DFT results

α-quartz SiO2(0001) (9.7 geminal silanols per nm²) with 9.7 OH per nm² replaced by Cl, one impact of a neutral 25 eV Ar atom, normal incidence at 0 K, aimed 0.1 Å off the highest Si, the path missing an Cl 1.5 Å above the top by 1.31 Å and a top-level Si by 0.10 Å / r²SCAN molecular dynamics (remark: not checked against measurements; one trajectory, not a mean) / no. of slab bonds still broken at the end: 0.00
F-bearing amorphous Al2O3, rearranged, one impact of a neutral 25 eV H atom, normal incidence at 0 K, aimed 0.1 Å off the highest Al, the path missing an F 1.3 Å above the top by 0.84 Å and a top-level Al by 0.10 Å / r²SCAN molecular dynamics (remark: not checked against measurements; one trajectory, not a mean; a learned potential made the glass) / no. of slab bonds still broken at the end: 0.00
β-Si3N4(0001) slab with 6.0 Si–H groups and 6.0 NH groups per nm², one impact of a neutral 25 eV Ar atom, incident along the surface normal, on a trajectory passing 0.10 Å from the H atom 0.6 Å above the top and 0.53 Å from the N atom 0.2 Å below the top, substrate at 0 K / PBEsol molecular dynamics (remark: not checked against measurements; one trajectory, not a mean) / no. of slab bonds still broken at the end: 0.00
unsupported monolayer h-BN, one impact of a neutral 15 eV Ar atom, incident along the normal, aimed at a point 0.1 Å from the highest B atom, on a line that passes 0.10 Å from B at the top and 1.38 Å from N at the top, slab at 0 K / r²SCAN molecular dynamics (remark: not checked against measurements; one trajectory, not a mean) / no. of slab bonds still broken at the end: 0.00
hydroxylated monoclinic HfO2(-111), with 2.3 terminal OH, 2.3 bridging OH and 2.3 H2O per nm², one impact of a neutral 50 eV Ar atom, incident along the normal, aimed at a point 0.1 Å from the highest Hf atom, on a line that passes 1.78 Å from O 1.0 Å below the top and 0.10 Å from Hf 2.1 Å below the top, slab at 0 K / r²SCAN molecular dynamics (remark: not checked against measurements; the pseudopotentials make the closest collision's repulsion too high; one trajectory, not a mean) / N_broken, slab bonds still broken between remaining atoms after relaxing: 0.00 / number of bonds formed in the slab between the remaining atoms after relaxation: 0.00
bare Cu(111), one impact of a neutral 25 eV F atom, incident along the normal, on a line that passes 0.71 Å from Cu at the top and 1.90 Å from Cu at the top, slab at 0 K / PBEsol molecular dynamics (remark: not checked against measurements; one trajectory, not a mean) / no. of slab bonds still broken at the end: 0.00